DFT results

GGA-PBEsol run on Ti6HfCN6 [R3m, rhombohedral] finished: formation energy = -1.77 eV atom⁻¹
GGA-PBEsol run on Fe2NiGa [P4/mmm, tetragonal], neutral antisite Fe on the Ga sublattice (Fe_Ga), simulation box of 32 atoms finished: near-Fermi-level density of states (DOS, window half-width ≈ 0.4 eV) = 0.875 states/eV per atom, DOS spin polarization near E_F = -35.35 %, net spin magnetization integrated over the cell = 41.67 μ_B, maximum atom-resolved spin moment = 2.530 μ_B
HSE run on La2Pd3InSn4 [P-4m2, tetragonal], neutral Pd vacancy (V_Pd) (5-fold site), 30-atom cell, μ_i = μ_i(pure element) (remark: doubtful: it includes the strain energy of another functional's geometry) finished: energy of formation = 1.79 eV
HSE run on Rh2Pd3 [R-3m, rhombohedral] (remark: doubtful: it includes the strain energy of another functional's geometry) finished: formation energy = 0.02 eV atom⁻¹
HISS+SOC run on InSbSnS [R3m, rhombohedral], (11-20) slab, thickness t = 4.8 Å finished: ionization energy = 5.46 eV
GGA-PBEsol run on Ca3Ag2Ge4 [C2/m, monoclinic], (010) slab, thickness t = 6.5 Å finished: calculated band-gap energy = 0.00 eV
r²SCAN run on ordered PbS0.125Se0.875 [Pmmm, orthorhombic], neutral Pb vacancy (V_Pb) (site 4 of 4), simulation box of 32 atoms (remark: doubtful: the moment doesn't fit the electron count, so bands are partly filled on this k-mesh) finished: net spin magnetization integrated over the cell = 0.758 μ_B, maximum atom-resolved spin moment = 0.076 μ_B
AM05 run on Ru2Co5 [R-3m, rhombohedral] finished: magnetic moment = 1.10 μ_B/atom